Simulation summary

Calculations on Lu on Hf's site next to Ti on Hf's site in monoclinic HfO2 [P21/c] (charge +2, spin 3/2, about C1 symmetry, nucleus: O with 1 Ti at 2.12 Å and 2 Hf at 2.24 to 2.29 Å, with the most spin) with PBEsol on HSE06 geometries yield a Fermi contact hyperfine coupling a_iso of ¹⁷O of -8.02 MHz, an A_dip(¹⁷O) (A∥ = A_iso + 2A_dip) of -29.0 MHz, a nuclear quadrupole coupling constant of ¹⁷O of -8.81 MHz and a Voronoi spin population of the atom of 0.615 electrons.

Calculations on the Sr_Zr-Ta_Zr associate in baddeleyite (ZrO2) (charge -2, spin 1/2, about C1 symmetry, nucleus: O with 1 Ta at 2.04 Å and 2 Zr at 2.09 to 2.15 Å, 2.04 Å from the atom with the most spin) with HSE06 yield a Fermi contact hyperfine coupling a_iso of ¹⁷O of 3.94 MHz, an A_dip(¹⁷O) (A∥ = A_iso + 2A_dip) of -2.92 MHz, a nuclear quadrupole coupling constant of ¹⁷O of -1.77 MHz, a ηQ of 0.78, a Voronoi spin population of the atom of 0.034 electrons and a s-projected spin magnetization within the atom's PAW sphere of -0.001 electrons.

Calculations on Li on Ga's site next to Zr on Ga's site in β-Ga2O3 [C2/m] (charge +1, spin 1, on the Ga site with 4 O at a mean 1.84 Å and the Ga site with 6 O at a mean 2.00 Å, about C1 symmetry, nucleus: O with 1 Li at 1.95 Å and 2 Ga at 2.01 to 2.02 Å, with the most spin) with DD-PBE0 on HSE06 geometries yield a Fermi contact hyperfine coupling a_iso of ¹⁷O of -24.9 MHz, an A_dip(¹⁷O) (A∥ = A_iso + 2A_dip) of -67.5 MHz, a nuclear quadrupole coupling constant of ¹⁷O of -15.0 MHz and a Voronoi spin population of the atom of 0.929 electrons.

With r²SCAN on HSE06 geometries, we obtain for Hf on Mg's site in MgO [Fm-3m] (charge +1, spin 1/2, about D4h symmetry, nucleus: O with 5 Mg at 2.07 to 2.14 Å and 1 Hf at 2.17 Å, 2.17 Å from the atom with the most spin, mean of 4 alike) (remark: in a test radical the isotropic part was over 25% off the all-electron value) a Fermi contact hyperfine coupling a_iso of ¹⁷O of -6.72 MHz and an A_dip(¹⁷O) (A∥ = A_iso + 2A_dip) of -7.17 MHz.

Calculations on the Ge_Al-Si_Al associate in sapphire (Al2O3) (charge +1, spin 1/2, about C1 symmetry, nucleus: O with 3 Al at 1.85 to 1.98 Å and 1 Ge at 1.95 Å, 1.95 Å from the atom with the most spin) with r²SCAN on HSE06 geometries (remark: this charge is never the stable one; in a test radical the isotropic part was over 25% off the all-electron value) yield a Fermi contact hyperfine coupling a_iso of ¹⁷O of -152 MHz and an A_dip(¹⁷O) (A∥ = A_iso + 2A_dip) of -21.2 MHz.